Calculated properties

We ran HSE06 on a (100) slab of In3(PO4)2 (space group I-43d, No. 220) (outermost layer 0.5 In (out of 3 In), subsurface half a plane of O, P, 2 O, 2.5 In (out of 3 In) and 2 O, from the bulk band edges) and found that its electron affinity is 2.6 eV. We ran r2SCAN on the (10-1) surface of Sr2InTaO6 (space group P21/c) (ending in O over O and O) and found that its outer atoms move out from slab middle (O) is -0.29 Å. We ran r2SCAN+rVV10 with HSE06 band edges on an As interstitial (As_i) in chalcopyrite-ordered Ga2SbAs (remark: further charges may be stable) and found that its transition level above valence band (+1/-1) is 0.52 eV and its transition level below conduction band (+1/-1) is 0.55 eV. We ran r2SCAN on a (10-10) slab of Ti2ZnC MAX phase (outermost layer Zn (out of Ti2Zn), subsurface 2 Ti (out of Ti2Zn) and 2 C) and found that its tensile surface stress averaged over directions is 0.0 N/m.